Calculated properties

- VAg4 [C2/m]: DFT-HSE06 (remark: doubtful: it includes the strain energy of another functional's geometry) formation energy 0.1 eV/atom
- triclinic Zn$_{2}$Cd$_{3}$Hg$_{3}$Se$_{2}$Te$_{6}$ [P1]: DFT-PBEsol formation energy -0.3 eV/atom
- triclinic Sr$_{3}$Au$_{2}$Sn$_{3}$Pb [P1], P1 site ordering, fraction of unlike pairs = 50%: DFT-r2SCAN (remark: doubtful: this method may have relaxed the cell to another structure than the given one) formation energy -0.7 eV/atom
- tetragonal CsTlVF$_{2}$Br$_{4}$ [I-4m2]: DFT-PBEsol formation energy -1.7 eV/atom